Relaxed structures from a DFT study of Ni on Si's site at the 90° Shockley partial in Si (Fd-3m)

They can include metastable forms and reference structures, such as a clean host or a free molecule. Learned potentials proposed many of the starting structures, and made any amorphous part.

The defect in the dipole's cell (NiSi575, charge -2, net moment 2 μB), relaxed in r2SCAN:
576
Lattice="18.8433 -18.9121 -0.0004 21.0148 18.9121 -0.0003 0 0 15.3992" pbc="T T T"
Si 16.45 -12.989 0.045
Si 23.081 -12.992 0.043
Si 18.667 -12.2 0.038
Si 25.255 -12.158 0.037
Si 11.934 -9.834 0.029
Si 18.641 -9.839 0
Si 14.173 -9.037 0
Si 7.475 -6.647 0.046
Si 9.706 -5.775 0.044
Si 30.729 5.822 0.036
Si 32.955 6.683 0.044
Si 26.259 9.054 0
Si 28.495 9.865 0.029
Si 15.156 12.17 0.033
Si 21.748 12.212 0.033
Si 17.329 13.002 0.037
Si 23.964 13.001 0.042
Si 20.998 -16.152 0.092
Si 16.54 -15.351 0.083
Si 9.696 -3.359 0.062
Si 31.764 -2.884 0.064
Si 5.059 -2.745 0.097
Si 35.34 2.756 0.098
Si 8.642 2.888 0.121
Si 30.745 3.42 0.052
Si 4.333 3.567 0.093
Si 17.223 15.355 0.086
Si 23.862 15.361 0.08
Si 19.4 16.163 0.09
Si 4.718 -0.391 0.233
Si 37.903 -0.394 0.18
Si 2.46 0.401 0.171
Si 35.632 0.393 0.242
Si 31.189 -0.616 0.294
Si 9.095 0.608 0.502
Si 11.356 0.612 1.462
Ni 29.343 -0.46 1.614
Si 15.764 -0.392 1.717
Si 24.739 0.38 1.706
Si 13.155 -3.465 1.835
Si 19.916 -3.538 1.838
Si 26.535 -3.534 1.843
Si 15.458 -2.737 1.832
Si 22.155 -2.735 1.828
Si 28.702 -2.644 1.836
Si 22.46 -0.388 1.762
Si 18.028 0.392 1.772
Si 18.295 2.743 1.826
Si 25.003 2.732 1.827
Si 11.773 2.898 1.796
Si 20.533 3.546 1.836
Si 27.307 3.456 1.837
Si 13.987 3.591 1.815
Si 15.292 -9.837 1.93
Si 21.955 -9.837 1.921
Si 28.517 -9.802 1.871
Si 17.525 -9.053 1.92
Si 24.152 -9.023 1.913
Si 30.719 -6.782 1.86
Si 17.564 -6.688 1.882
Si 24.191 -6.673 1.879
Si 19.799 -5.898 1.875
Si 26.398 -5.883 1.862
Si 13.088 -5.846 1.885
Si 27.349 5.844 1.884
Si 14.052 5.93 1.851
Si 20.637 5.907 1.871
Si 16.258 6.701 1.871
Si 22.87 6.698 1.88
Si 9.684 6.793 1.867
Si 16.277 9.045 1.906
Si 22.899 9.062 1.916
Si 11.897 9.812 1.868
Si 25.131 9.848 1.927
Si 18.473 9.854 1.916
Si 17.683 -16.141 2.014
Si 19.882 -15.348 2.009
Si 13.08 -13.019 1.976
Si 19.784 -12.991 1.968
Si 15.309 -12.21 1.964
Si 21.984 -12.194 1.962
Si 10.814 -9.016 1.956
Si 10.828 -6.61 1.958
Si 32.892 -5.966 1.953
Si 6.315 -5.879 1.976
Si 32.816 -3.63 2.009
Si 6.242 -3.507 2.009
Si 34.951 -2.759 2.013
Si 8.463 -2.64 2.021
Si 31.921 2.66 2.01
Si 5.431 2.765 2.027
Si 34.153 3.517 2.008
Si 7.563 3.654 2.034
Si 7.505 5.985 1.967
Si 29.599 6.634 1.955
Si 29.61 9.039 1.955
Si 18.432 12.209 1.955
Si 25.104 12.221 1.961
Si 20.63 13.003 1.963
Si 20.52 15.36 2.004
Si 22.718 16.153 2.012
Si 1.384 -0.4 2.089
Si 34.465 -0.432 2.143
Si 38.988 0.408 2.088
Si 5.789 0.416 2.179
Si 32.096 0.294 2.276
Si 8.073 -0.303 2.365
Si 28.021 0.214 3.357
Si 12.389 -0.297 3.452
Si 25.744 -0.399 3.65
Si 14.684 0.401 3.621
Si 29.622 -3.731 3.716
Si 25.427 -2.742 3.733
Si 19.11 -0.399 3.7
Si 21.369 0.404 3.695
Si 15.001 2.747 3.732
Si 10.772 3.749 3.745
Si 18.636 -9.843 3.849
Si 25.226 -9.826 3.841
Si 27.422 -9.051 3.8
Si 20.852 -9.05 3.84
Si 14.2 -6.662 3.813
Si 20.888 -6.692 3.804
Si 27.428 -6.731 3.783
Si 29.639 -6.039 3.778
Si 16.457 -5.897 3.803
Si 23.101 -5.888 3.795
Si 16.562 -3.534 3.762
Si 23.211 -3.535 3.759
Si 18.826 -2.749 3.759
Si 12.032 -2.639 3.752
Si 28.379 2.581 3.759
Si 21.625 2.757 3.756
Si 17.224 3.536 3.754
Si 23.889 3.539 3.754
Si 17.327 5.893 3.79
Si 23.98 5.904 3.798
Si 10.779 6.055 3.781
Si 12.997 6.738 3.78
Si 19.541 6.697 3.8
Si 26.234 6.672 3.809
Si 12.996 9.059 3.794
Si 19.57 9.057 3.835
Si 26.258 9.055 3.847
Si 15.191 9.839 3.832
Si 21.785 9.851 3.845
Si 20.998 -16.152 3.941
Si 16.536 -15.353 3.93
Si 16.447 -12.992 3.893
Si 23.08 -12.993 3.892
Si 18.664 -12.204 3.886
Si 25.255 -12.161 3.886
Si 11.927 -9.846 3.88
Si 14.167 -9.044 3.85
Si 7.475 -6.647 3.896
Si 9.706 -5.775 3.894
Si 9.696 -3.359 3.912
Si 5.059 -2.746 3.945
Si 35.334 2.755 3.938
Si 30.695 3.37 3.907
Si 4.333 3.566 3.942
Si 30.708 5.79 3.892
Si 32.939 6.664 3.896
Si 28.494 9.865 3.879
Si 15.152 12.176 3.871
Si 21.748 12.212 3.882
Si 17.326 13.005 3.882
Si 23.964 13.001 3.89
Si 17.219 15.36 3.93
Si 23.862 15.361 3.928
Si 19.396 16.163 3.931
Si 31.749 -2.882 3.967
Si 37.877 -0.396 3.996
Si 2.46 0.4 4.017
Si 35.592 0.388 4.036
Si 8.643 2.887 3.971
Si 4.718 -0.391 4.081
Si 31.231 -0.613 4.343
Si 9.097 0.607 4.352
Si 28.986 -0.617 5.285
Si 11.359 0.611 5.314
Si 28.642 -2.906 5.643
Si 15.764 -0.392 5.567
Si 22.417 -0.385 5.632
Si 18.028 0.391 5.622
Si 24.668 0.405 5.579
Si 11.774 2.897 5.646
Si 28.52 -9.803 5.721
Si 30.732 -6.785 5.71
Si 17.563 -6.688 5.732
Si 24.164 -6.697 5.724
Si 19.796 -5.898 5.725
Si 26.368 -5.927 5.703
Si 13.088 -5.846 5.734
Si 26.43 -3.59 5.666
Si 13.154 -3.466 5.684
Si 19.909 -3.539 5.69
Si 15.458 -2.737 5.682
Si 22.145 -2.735 5.68
Si 18.295 2.742 5.675
Si 24.977 2.75 5.686
Si 20.532 3.546 5.684
Si 27.277 3.477 5.675
Si 13.989 3.59 5.665
Si 14.053 5.929 5.7
Si 20.636 5.907 5.72
Si 27.338 5.859 5.735
Si 16.259 6.701 5.719
Si 22.87 6.697 5.727
Si 9.686 6.793 5.717
Si 11.902 9.81 5.719
Si 13.085 -13.015 5.824
Si 19.78 -12.996 5.816
Si 15.313 -12.207 5.813
Si 21.979 -12.201 5.811
Si 15.293 -9.836 5.779
Si 21.945 -9.847 5.77
Si 17.525 -9.052 5.769
Si 10.813 -9.017 5.805
Si 24.141 -9.041 5.761
Si 10.827 -6.611 5.808
Si 32.91 -5.978 5.807
Si 6.315 -5.878 5.825
Si 7.506 5.986 5.816
Si 29.593 6.633 5.805
Si 16.277 9.046 5.752
Si 29.608 9.039 5.805
Si 22.899 9.062 5.765
Si 25.13 9.849 5.776
Si 18.474 9.853 5.764
Si 18.431 12.209 5.801
Si 25.104 12.221 5.809
Si 20.629 13.004 5.81
Si 20.519 15.362 5.849
Si 17.679 -16.144 5.859
Si 19.879 -15.352 5.857
Si 32.846 -3.645 5.867
Si 6.242 -3.507 5.858
Si 34.973 -2.755 5.87
Si 8.463 -2.64 5.87
Si 1.373 -0.401 5.927
Si 38.969 0.403 5.917
Si 31.944 2.663 5.859
Si 5.431 2.765 5.876
Si 34.166 3.524 5.856
Si 7.563 3.654 5.883
Si 22.717 16.153 5.857
Si 34.581 -0.41 6.021
Si 5.79 0.416 6.026
Si 8.073 -0.304 6.213
Si 32.298 0.319 6.178
Si 12.393 -0.297 7.304
Si 28.034 0.309 7.292
Si 25.749 -0.396 7.475
Si 14.689 0.401 7.475
Si 27.421 -9.054 7.649
Si 27.424 -6.734 7.63
Si 29.643 -6.056 7.628
Si 23.102 -5.887 7.645
Si 29.644 -3.752 7.59
Si 16.559 -3.534 7.614
Si 23.208 -3.53 7.609
Si 18.822 -2.749 7.613
Si 25.43 -2.742 7.586
Si 12.033 -2.639 7.603
Si 19.095 -0.398 7.56
Si 21.346 0.408 7.562
Si 15.002 2.747 7.584
Si 28.391 2.654 7.597
Si 21.615 2.76 7.611
Si 17.227 3.534 7.605
Si 23.876 3.55 7.613
Si 10.771 3.748 7.595
Si 17.328 5.892 7.64
Si 10.779 6.054 7.631
Si 12.998 6.736 7.63
Si 12.999 9.056 7.646
Si 16.452 -12.987 7.742
Si 23.08 -12.995 7.741
Si 18.668 -12.201 7.736
Si 25.254 -12.163 7.736
Si 11.929 -9.843 7.729
Si 18.638 -9.84 7.699
Si 25.224 -9.829 7.69
Si 14.169 -9.043 7.7
Si 20.853 -9.048 7.691
Si 14.2 -6.661 7.664
Si 20.887 -6.689 7.655
Si 7.474 -6.646 7.746
Si 16.456 -5.897 7.653
Si 9.706 -5.775 7.744
Si 30.715 5.799 7.74
Si 23.974 5.913 7.653
Si 19.543 6.695 7.651
Si 26.227 6.682 7.662
Si 32.946 6.669 7.745
Si 19.57 9.055 7.685
Si 26.255 9.062 7.699
Si 15.196 9.832 7.683
Si 21.785 9.849 7.695
Si 28.494 9.867 7.728
Si 15.164 12.165 7.724
Si 21.748 12.211 7.73
Si 17.336 13.002 7.734
Si 23.963 13 7.739
Si 20.997 -16.153 7.788
Si 16.545 -15.348 7.78
Si 9.697 -3.358 7.762
Si 31.771 -2.889 7.808
Si 5.058 -2.745 7.793
Si 35.348 2.761 7.79
Si 8.642 2.887 7.821
Si 30.722 3.382 7.756
Si 4.332 3.564 7.791
Si 17.235 15.355 7.782
Si 23.862 15.361 7.776
Si 19.41 16.162 7.785
Si 4.714 -0.391 7.926
Si 37.923 -0.393 7.863
Si 2.454 0.399 7.858
Si 35.666 0.402 7.917
Si 31.32 -0.609 8.187
Si 9.095 0.607 8.201
Si 29.067 -0.618 9.132
Si 11.356 0.611 9.163
Si 15.769 -0.392 9.425
Si 24.69 0.405 9.427
Si 26.439 -3.586 9.517
Si 13.156 -3.465 9.536
Si 19.911 -3.538 9.541
Si 28.654 -2.9 9.495
Si 15.46 -2.736 9.535
Si 22.147 -2.734 9.533
Si 22.431 -0.384 9.478
Si 18.034 0.392 9.488
Si 18.295 2.743 9.531
Si 24.981 2.752 9.532
Si 11.773 2.897 9.496
Si 20.532 3.546 9.544
Si 27.28 3.488 9.532
Si 13.988 3.591 9.516
Si 15.295 -9.833 9.629
Si 21.948 -9.844 9.62
Si 28.519 -9.804 9.571
Si 17.527 -9.05 9.619
Si 24.144 -9.038 9.611
Si 30.735 -6.79 9.565
Si 17.564 -6.687 9.583
Si 24.168 -6.693 9.574
Si 19.798 -5.897 9.576
Si 26.374 -5.925 9.552
Si 13.089 -5.845 9.585
Si 14.052 5.931 9.553
Si 20.636 5.907 9.575
Si 27.34 5.868 9.582
Si 16.26 6.697 9.569
Si 22.87 6.698 9.586
Si 9.685 6.791 9.567
Si 16.28 9.041 9.603
Si 22.898 9.063 9.619
Si 11.902 9.806 9.57
Si 18.475 9.851 9.615
Si 25.13 9.85 9.63
Si 17.687 -16.14 9.711
Si 19.885 -15.349 9.708
Si 13.089 -13.012 9.674
Si 19.784 -12.993 9.666
Si 15.317 -12.205 9.663
Si 21.982 -12.199 9.661
Si 10.815 -9.015 9.655
Si 10.829 -6.609 9.658
Si 32.915 -5.987 9.655
Si 6.314 -5.877 9.675
Si 32.857 -3.657 9.715
Si 6.24 -3.505 9.708
Si 34.982 -2.759 9.716
Si 8.461 -2.639 9.72
Si 31.955 2.662 9.712
Si 5.429 2.764 9.726
Si 34.175 3.527 9.705
Si 7.562 3.653 9.733
Si 7.505 5.984 9.667
Si 29.597 6.638 9.654
Si 29.61 9.043 9.654
Si 18.436 12.206 9.653
Si 25.102 12.222 9.662
Si 20.634 13.002 9.662
Si 20.527 15.359 9.702
Si 22.723 16.152 9.71
Si 1.394 -0.4 9.784
Si 39.004 0.41 9.779
Si 34.613 -0.41 9.87
Si 5.783 0.415 9.875
Si 32.336 0.318 10.04
Si 8.069 -0.303 10.062
Si 28.075 0.319 11.13
Si 12.389 -0.297 11.152
Si 25.787 -0.393 11.319
Si 14.682 0.402 11.324
Si 29.654 -3.742 11.449
Si 25.443 -2.737 11.438
Si 19.126 -0.398 11.419
Si 21.395 0.402 11.432
Si 15 2.747 11.434
Si 28.404 2.661 11.445
Si 10.77 3.749 11.445
Si 18.641 -9.838 11.549
Si 25.226 -9.827 11.541
Si 27.423 -9.051 11.498
Si 20.856 -9.045 11.541
Si 14.203 -6.659 11.514
Si 20.892 -6.686 11.505
Si 27.427 -6.73 11.482
Si 29.645 -6.048 11.479
Si 16.46 -5.895 11.505
Si 23.107 -5.883 11.495
Si 16.566 -3.532 11.466
Si 23.219 -3.525 11.459
Si 18.833 -2.747 11.468
Si 12.031 -2.639 11.452
Si 21.628 2.757 11.466
Si 17.223 3.537 11.457
Si 23.891 3.537 11.474
Si 17.326 5.894 11.492
Si 23.981 5.904 11.507
Si 10.778 6.055 11.482
Si 12.995 6.74 11.482
Si 19.541 6.698 11.503
Si 26.234 6.672 11.519
Si 12.996 9.062 11.502
Si 19.57 9.057 11.537
Si 15.197 9.826 11.532
Si 21.785 9.852 11.548
Si 20.997 -16.152 11.642
Si 16.551 -15.345 11.63
Si 16.455 -12.984 11.592
Si 23.08 -12.994 11.592
Si 18.671 -12.198 11.586
Si 25.255 -12.161 11.586
Si 11.931 -9.839 11.579
Si 14.172 -9.04 11.55
Si 7.474 -6.645 11.595
Si 9.706 -5.774 11.593
Si 9.695 -3.358 11.611
Si 5.059 -2.745 11.646
Si 35.356 2.763 11.641
Si 30.731 3.39 11.604
Si 4.333 3.565 11.642
Si 30.72 5.806 11.589
Si 32.95 6.674 11.594
Si 26.258 9.057 11.551
Si 28.494 9.868 11.578
Si 15.166 12.158 11.573
Si 21.748 12.213 11.584
Si 17.336 12.999 11.584
Si 23.963 13.002 11.592
Si 17.236 15.352 11.632
Si 23.862 15.362 11.631
Si 19.411 16.161 11.635
Si 31.787 -2.895 11.65
Si 37.938 -0.392 11.712
Si 2.457 0.4 11.72
Si 8.641 2.888 11.671
Si 4.716 -0.391 11.783
Si 35.689 0.405 11.767
Si 31.342 -0.614 12.021
Si 9.093 0.607 12.05
Si 29.104 -0.593 12.983
Si 11.355 0.612 13.012
Si 15.764 -0.391 13.268
Si 18.027 0.393 13.327
Si 24.809 0.381 13.329
Si 11.772 2.897 13.345
Si 28.518 -9.799 13.423
Si 30.724 -6.77 13.428
Si 17.57 -6.683 13.434
Si 24.173 -6.689 13.424
Si 19.806 -5.894 13.428
Si 26.378 -5.917 13.403
Si 13.089 -5.845 13.434
Si 26.454 -3.578 13.371
Si 13.154 -3.465 13.384
Si 19.927 -3.534 13.395
Si 28.667 -2.879 13.353
Si 15.458 -2.736 13.383
Si 22.171 -2.732 13.391
Si 22.505 -0.388 13.351
Si 18.295 2.743 13.378
Si 25.007 2.738 13.392
Si 20.533 3.547 13.39
Si 27.303 3.461 13.401
Si 13.986 3.591 13.365
Si 14.052 5.93 13.402
Si 20.636 5.908 13.423
Si 27.351 5.85 13.44
Si 16.258 6.701 13.422
Si 22.87 6.698 13.433
Si 9.685 6.796 13.418
Si 11.897 9.822 13.425
Si 13.094 -13.006 13.524
Si 19.783 -12.993 13.518
Si 15.32 -12.201 13.512
Si 21.982 -12.198 13.511
Si 15.298 -9.83 13.479
Si 21.949 -9.843 13.471
Si 10.815 -9.013 13.504
Si 17.531 -9.047 13.47
Si 24.146 -9.034 13.461
Si 10.828 -6.609 13.507
Si 32.914 -5.996 13.501
Si 6.315 -5.878 13.526
Si 7.506 5.987 13.517
Si 29.6 6.642 13.503
Si 16.277 9.046 13.458
Si 29.61 9.045 13.502
Si 22.899 9.062 13.468
Si 25.131 9.848 13.48
Si 18.473 9.853 13.466
Si 18.433 12.208 13.506
Si 25.104 12.221 13.512
Si 20.63 13.005 13.514
Si 17.683 -16.142 13.565
Si 19.882 -15.35 13.56
Si 32.856 -3.672 13.56
Si 6.241 -3.506 13.559
Si 34.978 -2.764 13.563
Si 8.462 -2.64 13.57
Si 1.383 -0.399 13.643
Si 38.985 0.406 13.645
Si 31.964 2.674 13.558
Si 5.431 2.766 13.577
Si 34.181 3.533 13.554
Si 7.563 3.656 13.584
Si 20.521 15.362 13.557
Si 22.719 16.154 13.563
Si 34.627 -0.412 13.706
Si 5.789 0.417 13.728
Si 8.072 -0.303 13.913
Si 32.368 0.334 13.863
Si 12.389 -0.297 15.001
Si 28.399 0.241 15.142
Si 25.968 -0.423 15.228
Si 14.683 0.401 15.171
Si 27.421 -9.043 15.35
Si 27.424 -6.721 15.337
Si 29.626 -6.005 15.339
Si 23.117 -5.879 15.349
Si 29.611 -3.687 15.35
Si 16.564 -3.532 15.312
Si 23.245 -3.523 15.317
Si 18.828 -2.748 15.311
Si 25.48 -2.741 15.312
Si 12.031 -2.639 15.302
Si 19.112 -0.398 15.252
Si 21.372 0.404 15.253
Si 28.463 2.634 15.314
Si 15 2.747 15.282
Si 21.627 2.757 15.309
Si 17.224 3.537 15.305
Si 23.891 3.539 15.315
Si 10.77 3.749 15.294
Si 17.326 5.894 15.341
Si 10.778 6.055 15.331
Si 12.996 6.738 15.329
Si 12.996 9.059 15.346
Si 25.226 -9.823 15.392
Si 20.858 -9.044 15.392
Si 14.204 -6.657 15.363
Si 20.899 -6.685 15.356
Si 16.46 -5.894 15.353
Si 23.98 5.904 15.352
Si 19.541 6.698 15.351
Si 26.236 6.669 15.366
Si 19.569 9.057 15.387
Si 15.192 9.835 15.387
Si 21.785 9.851 15.396
